Computed values

non-polar Pbcn phase of Hf0.75Zr0.25O2 with 3.12% of the cations replaced by Ti, zero stress, one Hf23Zr8TiO64 special quasirandom structure (SQS) by DFT-LDA (remark: not checked against measurements) => energy relative to the polar Pca21 phase 123.0 meV per formula unit
monoclinic Hf0.5Zr0.5O2, space group P21/c, with Ga on 3.12% and P on 3.12% of cation sites, zero stress, one Hf15Zr15GaPO64 special quasirandom structure (SQS) by r2SCAN+rVV10 (remark: not checked against measurements) => energy relative to the polar Pca21 phase -42.9 meV per formula unit
Pr-doped, O-deficient tetragonal HfO2 (P42/nmc) with Pr on 12.5% of cation sites and compensating vacancies on 3.12% of O sites, zero stress, one Hf28Pr4O62 special quasirandom structure (SQS) by DFT-LDA (remark: the same calculation in r2SCAN+rVV10 missed its lab check; the polar phase is strongly distorted; the tetragonal cell is distorted, and is tetragonal only on average) => energy relative to the polar Pca21 phase -21.0 meV per formula unit
monoclinic (P21/c) HfO2 with Gd on 12.5% of cation sites and F on 6.25% of anion sites, zero stress, one Hf28Gd4O60F4 special quasirandom structure (SQS) by r2SCAN+rVV10 (remark: not checked against measurements) => energy relative to the polar Pca21 phase -28.9 meV per formula unit
Tm-doped, O-deficient tetragonal ZrO2 (P42/nmc) with Tm on 6.25% of cation sites and compensating vacancies on 1.56% of O sites, zero stress, one Zr30Tm2O63 special quasirandom structure (SQS) by r²SCAN (remark: the same calculation in r2SCAN+rVV10 missed its lab check) => energy relative to the polar Pca21 phase 5.1 meV per formula unit
monoclinic (P21/c) ZrO2 with Sc on 3.12% of cation sites and H on 1.56% of anion sites, zero stress, one Zr31ScO63H special quasirandom structure (SQS) by DFT-LDA (remark: not checked against measurements) => energy relative to the polar Pca21 phase -41.3 meV per formula unit
antipolar Pbca-Hf0.5Zr0.5O2 with 3.12% of the host cations replaced by yttrium and 3.12% by phosphorus, zero stress, one Hf15Zr15YPO64 special quasirandom structure (SQS) by HSE06 on r2SCAN+rVV10 geometries (remark: not checked against measurements) => energy relative to the polar Pca21 phase 4.6 meV per formula unit
K-doped, O-deficient tetragonal HfO2 (P42/nmc) with K on 6.25% of cation sites and compensating vacancies on 4.69% of O sites, zero stress, one Hf30K2O61 special quasirandom structure (SQS) by r2SCAN+rVV10 (remark: this method missed its lab check; the polar phase is strongly distorted; the tetragonal cell is distorted, and is tetragonal only on average) => energy relative to the polar Pca21 phase -53.9 meV per formula unit
O-deficient, Tb-doped monoclinic ZrO2 (P21/c), 12.5% of cation sites holding Tb and 3.12% of O sites empty for charge neutrality, zero stress, one Zr28Tb4O62 special quasirandom structure (SQS) by DFT-LDA (remark: not checked against measurements; a more distorted form of the stress-free polar phase is lower) => energy relative to the polar Pca21 phase -28.6 meV per formula unit
non-polar orthorhombic (Pbcn) HfO2 with Sc on 9.38% of the cation sites and V on 9.38% of the cation sites, stress-free, one quasi-random Hf26Sc3V3O64 cell by r2SCAN+rVV10 (remark: not checked against measurements) => energy relative to the polar Pca21 phase 22.9 meV per formula unit
tetragonal P42/nmc HfO2 with Ca and Nb substituting 3.12% and 6.25% of the cations, respectively, zero stress, one Hf29Nb2CaO64 special quasirandom structure (SQS) by DFT-LDA (remark: the same calculation in r2SCAN+rVV10 missed its lab check; the tetragonal cell is distorted, and is tetragonal only on average) => energy relative to the polar Pca21 phase 45.1 meV per formula unit
tetragonal (P42/nmc) Hf0.5Zr0.5O2 with Ba on 6.25% of the cation sites and Nb on 12.5% of the cation sites, stress-free, one quasi-random Hf13Zr13Nb4Ba2O64 cell by HSE06 on r2SCAN+rVV10 geometries (remark: the same calculation in r2SCAN+rVV10 missed its lab check; the tetragonal cell is distorted, and is tetragonal only on average) => energy relative to the polar Pca21 phase -15.4 meV per formula unit
antipolar orthorhombic (Pbca) ZrO2 with La on 6.25% of the cation sites and W on 3.12% of the cation sites, stress-free, one quasi-random Zr29La2WO64 cell by r2SCAN+rVV10 (remark: not checked against measurements) => energy relative to the polar Pca21 phase -15.0 meV per formula unit
antipolar orthorhombic (Pbca) HfO2 with La on 6.25% of the cation sites and H on 3.12% of the anion sites, stress-free, one quasi-random Hf30La2O62H2 cell by r2SCAN+rVV10 (remark: not checked against measurements) => energy relative to the polar Pca21 phase -12.4 meV per formula unit
Hf0.5Zr0.5O2 in the tetragonal P42/nmc structure with S substituted on 6.25% of the anion sites, zero stress, one Hf16Zr16O60S4 special quasirandom structure (SQS) by r²SCAN (remark: the same calculation in r2SCAN+rVV10 missed its lab check; the tetragonal cell is distorted, and is tetragonal only on average) => energy relative to the polar Pca21 phase 43.1 meV per formula unit
Ga-substituted Pbca Hf0.25Zr0.75O2 (antipolar orthorhombic), Ga/(all cations) = 12.5%, compensating O vacancy site fraction = 3.12%, zero stress, one Zr21Hf7Ga4O62 special quasirandom structure (SQS) by DFT-LDA (remark: not checked against measurements; the polar phase is strongly distorted) => energy relative to the polar Pca21 phase 12.6 meV per formula unit
monoclinic (P21/c) HfO2 with Tm on 12.5% of the cation sites and compensating vacancies on 3.12% of the O sites, stress-free, one quasi-random Hf28Tm4O62 cell by DFT-LDA (remark: not checked against measurements) => energy relative to the polar Pca21 phase -23.4 meV per formula unit
tetragonal P42/nmc Hf0.5Zr0.5O2 with Mg and Ta substituting 3.12% and 6.25% of the cations, respectively, zero stress, one Zr15Hf14Ta2MgO64 special quasirandom structure (SQS) by r2SCAN+rVV10 (remark: this method missed its lab check; the tetragonal cell is distorted, and is tetragonal only on average) => energy relative to the polar Pca21 phase 47.6 meV per formula unit
non-polar orthorhombic (Pbcn) HfO2 with N on 3.12% of the anion sites and F on 3.12% of the anion sites, stress-free, Hf32O60N2F2 cell by GGA-PBEsol (remark: not checked against measurements) => energy relative to the polar Pca21 phase 83.8 meV per formula unit
Tb-substituted Pbca HfO2 (antipolar orthorhombic), Tb/(all cations) = 12.5%, compensating O vacancy site fraction = 3.12%, zero stress, one Hf28Tb4O62 special quasirandom structure (SQS) by r²SCAN (remark: not checked against measurements) => energy relative to the polar Pca21 phase -2.3 meV per formula unit
Hf0.25Zr0.75O2, tetragonal, S.G. P42/nmc, 3.12% of cation sites occupied by Ti, zero stress, one Zr24Hf7TiO64 special quasirandom structure (SQS) by HSE06 on r2SCAN+rVV10 geometries (remark: the same calculation in r2SCAN+rVV10 missed its lab check) => energy relative to the polar Pca21 phase 34.5 meV per formula unit
ZrO2 in the monoclinic P21/c phase, anion-codoped with N (1.56% of anion sites) and H (1.56% of anion sites), unstrained Zr32O62NH supercell by r²SCAN (remark: not checked against measurements) => energy relative to the polar Pca21 phase -57.5 meV per formula unit
tetragonal P42/nmc ZrO2 with Ba and Nb substituting 3.12% and 6.25% of the cations, respectively, zero stress, one Zr29Nb2BaO64 special quasirandom structure (SQS) by HSE06 on r2SCAN+rVV10 geometries (remark: the same calculation in r2SCAN+rVV10 missed its lab check) => energy relative to the polar Pca21 phase 16.2 meV per formula unit
tetragonal P42/nmc Hf0.5Zr0.5O2 with Ga and P substituting 6.25% and 6.25% of the cations, respectively, zero stress, one Hf14Zr14Ga2P2O64 special quasirandom structure (SQS) by GGA-PBEsol (remark: the same calculation in r2SCAN+rVV10 missed its lab check; the tetragonal cell is distorted, and is tetragonal only on average) => energy relative to the polar Pca21 phase -83.7 meV per formula unit